Simulation summary

harmonic transition-state theory on r2SCAN+rVV10//rev-vdW-DF2 gives CH3CH2I* → C2H5* + I* on Mo(110) precovered with 5.3 I/nm² (slab area 1.12 × 10⁻¹⁴ cm² per cell) (remark: the same calculation in rev-vdW-DF2 missed its lab check on clean surfaces' barriers; the layer rearranges into a higher form than its reference, and a lower one may exist) a log10 of the site-normalized backward rate constant in s⁻¹ at unit coverages, 300 °C of -2.4.
r2SCAN with half a core hole gives an O atom (neighbours Ga at 1.81 Å (which has 4 O), Zn at 1.92 Å (4 O), Zn at 1.97 Å (4 O)) in a-In–Ga–Zn–O with cation ratio In:Ga:Zn = 1:3:6 (quenched structure 8, no defects, broadening of 1 eV, energy axis shifted so the ZnO peak matches experiment) (remark: such values missed their lab check; a learned potential made the glass) an O K-edge XANES onset energy at σ = 0.25 Mb of 532.42 eV, an O K-edge XAS intensity-weighted average energy (IWAE, 528–548 eV) of 538.98 eV, an energy position of peak 1 of 3 in the O K-edge X-ray absorption near-edge structure of 534.3 eV, an E_peak (O K-edge XAS, 2nd of 3 peaks) of 537.2 eV and a position of the 3rd of 3 oxygen K-edge X-ray absorption peaks of 543.8 eV.
G0W0@ωB97X-D3(BJ)//ωB97X-D3(BJ) predicts that gaseous In(iPr)3 (name: triisopropylindium) (remark: not checked against measurements) has a binding energy of occupied level 14 counted down from the HOMO, degenerate levels counted once of 23.5 eV and a binding energy of occupied level 15 counted down from the HOMO, degenerate levels counted once of 24.4 eV.
GGA-PBEsol predicts that o-ZrO2 (Pca2_1) anion-codoped with N (3.12% of the anion sites) and Cl (3.12% of the anion sites) (Zr32O60N2Cl2 cell at zero stress, coherent polarization reversal along the Pbcm pathway, O ions moving across the cation planes) (remark: not checked against measurements) has a ferroelectric switching energy barrier of 113.8 meV per formula unit, a relative energy of the reversed state (initial state = 0, dopants not redistributed) of 5.8 meV per formula unit and a c-axis spontaneous polarization, half the polarization change on switching of 62.4 μC/cm2.
DD-PBE0 on r2SCAN+rVV10 geometries gives a superlattice of alternating (110) layers of perovskite BaTiO3 and BaSnO3 (2 and 2 cation planes in turn, stress-free, space group Pma2) (remark: not checked against measurements) a calculated VBM–CBM gap of 4.1 eV.
GGA-PBEsol predicts that HfO2:Be (Pca2₁, 3.12% cation-site substitution, 1.56% of O sites vacant for charge balance) ((111) film, -2% biaxial strain, one Hf31BeO63 SQS) (remark: not checked against measurements) has a mean static relative permittivity at constant strain of 20.9, an out-of-plane static dielectric constant at fixed strain of 22.7, a ⟨ε_∞⟩ of 5.08, an ε_a at fixed strain (static, long axis) of 18.7, a strain-clamped static dielectric constant ε_bb of 22.7 and a low-frequency dielectric constant along [001], the polar axis, at constant strain of 21.4.
HSE06 on r2SCAN geometries predicts that an O atom (bonded to 3 Ga; 3.31 Å from the defect) at interstitial H (charge -1; as a hydroxyl; nearest metals Ga at 2.3 Å, Ga at 2.3 Å, Ga at 2.4 Å, Ga at 2.5 Å and Ga at 2.9 Å) in Ga2O3 with an amorphous structure (remark: such values missed their lab check; a learned potential made the glass; metals trap two of the electrons; includes a lasting rearrangement of the glass) has a ¹⁷O quadrupole coupling constant (C_Q) of 4.57 MHz.
PBEsol on r2SCAN+rVV10 geometries predicts that a tetragonal P4mm PbZr0.5Ti0.5O3(001) ferroelectric capacitor with Ni(001) electrodes under short-circuit boundary conditions (thickness 17 cation planes, PbO termination, alloy modelled as an ordered structure, fcc Ni electrodes lattice-matched to the film, single-domain) (remark: not checked against measurements; an interface reacted) has an out-of-plane E-field in the film (negative if depolarizing) of -0.5 MV/cm.
HSE06 on r2SCAN geometries gives an O atom (bonded to 1 In and 3 Zn; 3.04 Å from the defect) at an O vacancy (charge +2; the missing O was bonded to 2 In and 2 Zn; nearest metals Zn at 2.1 Å, Zn at 2.2 Å, In at 2.3 Å, In at 2.8 Å and In at 3.3 Å) in amorphous In-Zn oxide (In:Zn = 1:1) (remark: such values missed their lab check; a learned potential made the glass) a ¹⁷O quadrupole coupling constant (C_Q) of -2.98 MHz.
rev-vdW-DF2 predicts that the band of the O-H stretch of weakly hydrogen-bonded OH bonded to Si (the higher in wavenumber of 2 such; one mode per cell) at the reacting site after the step La-O-H* + HfCl4 → La-O-HfCl3* + HCl (earlier: LaCp3 binds at O-H and loses Cp as CpH, then H2O replaces the grafted group's Cp with OH, releasing CpH (twice)) on (101) surface of α-cristobalite SiO2 with 4.9 Q³ silanols/nm² (computational cell 1.6 nm² in area) (remark: not checked against measurements; the product may have lower forms) has an absolute IR intensity A per cell (E-field perpendicular to the surface) of 22 km/mol.
r2SCAN+rVV10 gives (Ca, Zr)-codoped w-AlN with Ca on 16.7% and Zr on 16.7% of cation sites ((0001) film, 0% biaxial strain, Al32Ca8Zr8N48 SQS cell, homogeneous polarization switching via the h-BN-like structure) an average relative displacement of anions and cations on polarization reversal of 1.116 Å and a path-averaged dynamical charge of the anion of -3.02 e.
HSE06 on r2SCAN geometries predicts that a Zn atom (bonded to 4 O; 2.87 Å from the defect) at interstitial H (charge -1; as H on metal; nearest metals Ga at 1.7 Å, In at 2.2 Å, Ga at 2.8 Å, Zn at 2.9 Å and In at 3.0 Å) in a-In–Ga–Zn–O with cation ratio In:Ga:Zn = 2:3:1 (remark: such values missed their lab check; a learned potential made the glass; usually not the lowest form at this charge; includes a lasting rearrangement of the glass) has a zinc-67 quadrupolar coupling C_Q of 17.9 MHz.
HSE gives Cl on the O site in cuprite (dicopper oxide) (total magnetic moment 0 μB for q = +1 and 1 μB for q = 0) (remark: it has rearranged away from the named sites; one charge is never the lowest (negative U); from an extrapolated curve; such values missed their lab check) a reorganisation energy λ for q = 0, starting at the q = +1 equilibrium geometry of 0.95 eV.
PBEsol on rescaled r2SCAN geometries gives a freestanding 0.75 nm (101) film of ditungsten nitride (W2N) in I41/amd, no. 141 (12 atomic planes, top and bottom surfaces W-terminated, each truncated 0.94 Å outside the adjacent N/W plane) (remark: functionals differ widely on its moments) a maximum atomic magnetic moment of 0.00 μ_B.
DD-r2SCAN gives W on the In site in zinc blende indium(III) phosphide (minimum-energy configuration at every charge state) a V_rel (q = +1, E_F = VBM) of -7.2 Å^3, a charge-state +1 relaxation volume, Fermi level pinned to the conduction band edge of 6.9 Å^3, a formation energy shift per percent of tensile biaxial (001) strain, q = +1, at E_F = E_V of 29 meV/% and a formation energy strain slope, uniaxial tension ∥ [110], q = +1, E_F − E_VBM = 0 of 14 meV/%.
r²SCAN gives a Ga atom (bonded to 4 O; 3.92 Å from the defect) at an O vacancy (charge +2; the missing O was bonded to 1 In, 1 Ga and 2 Zn; nearest metals Zn at 1.5 Å, Ga at 2.3 Å, In at 2.4 Å, Ga at 3.2 Å and Zn at 3.3 Å) in low-density a-InGaZnO4 (ρ = 5.53 g/cm³) (remark: such values missed their lab check; a learned potential made the glass; the sign means little, as η is near 1) a nuclear quadrupole coupling constant C_Q of ⁷¹Ga of 13.8 MHz and an EFG asymmetry parameter η of 1.